{"formula": "Nb₂Mo₂Co₃", "sg": "P3m1", "xc": "LDA", "remark": "doubtful: it includes the strain energy of another functional's geometry", "energy of mixing from Mo4Co3 and Nb4Co3 in the P6/mmm structure [meV/atom]": -18.94}